r2SCAN meta-GGA gives Hf₂N (Pnnm, orthorhombic) a cell volume per atom of 15 A^3/atom.

HSEsol+SOC predicts that a (100)-oriented surface of HfTiSi (P4/nmm, tetragonal) (11.2 Å slab) has an electronic density of states near the Fermi level (within about 0.2 eV) of 0.791 states/eV per atom.